Simulation summary

Ag2B2STe2Se (space group C2)
functional: r2SCAN meta-GGA
wavenumber of the lowest-lying optical phonon at the Brillouin zone centre (negative if imaginary): 28.48 cm^-1
mean clamped-ion dielectric constant: 9.196
isotropically averaged refractive index n(λ → ∞): 3.033

ReAlPb (space group P4/nmm)
functional: r2SCAN meta-GGA
E_f: 0.20 eV per atom

Ti2MoGa2 (space group C2/m)
functional: PET-MAD-S 1.6 (machine-learned potential)
mean atomic volume: 15.5 Å³/atom

Mg2PbGeAs4 (space group I-4)
functional: r2SCAN meta-GGA
wavenumber of the lowest-lying optical phonon at the Brillouin zone centre (negative if imaginary): 60.03 cm^-1

AgLiHgSiS4 (space group I-4), on the lattice of AgLiHgSiSe4
functional: HSE06 hybrid DFT
calculated smallest valence-to-conduction band gap at the same k-point: 1.991 eV

tetragonal ordered Mg0.6Zn0.4Te (space group I-4m2, tetragonal), in the unit cell of Cd3Zn2Te5
functional: B1WC
calculated smallest valence-to-conduction band gap at the same k-point: 2.389 eV

monoclinic NiTa2O6 (space group C2/m, monoclinic)
functional: vdW-DF
remark: doubtful
hole eff. mass (directional harmonic avg.): 1.669 m₀

hexagonal SrAuSb (space group P-6m2, hexagonal), +1.6% [11-20] uniaxial strain, lateral dimensions fixed
functional: PBEsol+D3(BJ)
electronic DOS in a window of about ±0.2 eV centered on the Fermi energy: 0.175 states/eV per atom

trigonal LaAl2B2 (space group P-3m1, trigonal), in the unit cell of LaAl2C2
functional: HSE06 hybrid DFT
calculated band gap Eg: 0.00 eV

monoclinic TaVMoP3 (space group Cm, monoclinic)
functional: r2SCAN meta-GGA
E_f: -0.84 eV per atom

tetragonal Au2Bi2O2SSe (space group P4mm, tetragonal), in the unit cell of Ag2Bi2O2SSe
functional: HSE06+D3(BJ)
calculated smallest valence-to-conduction band gap at the same k-point: 1.140 eV

monoclinic Mg2PbSnTe4 (space group P2/m, monoclinic)
functional: HSE06 hybrid DFT
E_f: -0.65 eV per atom

rhombohedral RaPdI6 (space group R-3m, rhombohedral)
functional: DFT (PBEsol)
remark: without LO-TO splitting
highest phonon wavenumber at q = 0 (without LO–TO splitting): 179 cm^-1

vacancy-ordered double perovskite Cs2TeI6
functional: PET-MAD-S 1.6 (machine-learned potential)
E_f: -1.12 eV per atom

orthorhombic CaLaIn4 (space group Imm2, orthorhombic), uniaxial strain ε = -3% along [100]
functional: PET-MAD-S 1.6 (machine-learned potential)
mean atomic volume: 27.0 Å³/atom

monoclinic TiTa5 (space group P2/m, monoclinic)
functional: EAM (force field)
mean atomic volume: 18.0 Å³/atom

InAl3As4 (space group P-43m), -1.6% uniaxial strain along [001]
functional: DD-r²SCANH
calculated band gap Eg: 2.15 eV

tetragonal V2Pd5Pt (space group I4/mmm, tetragonal)
functional: RPA@PBEsol
remark: doubtful: it includes the strain energy of another functional's geometry
mixing enthalpy with respect to Pm-3m VPt3 and Pm-3m VPd3: -30.91 meV atom⁻¹

Y2LuAlO (space group P4/mmm), at 10 GPa
functional: MACE-MPA-0 (machine-learned potential)
remark: without LO-TO splitting
highest phonon wavenumber at q = 0 (without LO–TO splitting): 449 cm^-1

rhombohedral Ga7N2P2As3 (space group R3m, rhombohedral), -0.75% (0001) biaxial strain
functional: DFT (PBEsol)
wavenumber of the lowest-lying optical phonon at the Brillouin zone centre (negative if imaginary): 37.41 cm^-1

ZrMoGe4 (space group Cmmm)
functional: PBEsol+DMFT
maximum PM-phase persistent d-shell moment: 0.057 μB
highest instantaneous on-site magnetic moment of the d electrons: 1.779 μB
effective mass enhancement: 1.043

ScGaAl2N4 (space group P3m1), -1.5% uniaxial strain along [0001], other dimensions held
functional: r²SCAN0
calculated smallest valence-to-conduction band gap at the same k-point: 5.468 eV

rhombohedral WTi2VC4 (space group R3m, rhombohedral)
functional: MACE-MPA-0 (machine-learned potential)
incompressibility: 317 GPa

CdMg4STe4 (space group Imm2)
functional: MACE-MPA-0 (machine-learned potential)
E_f: -0.88 eV per atom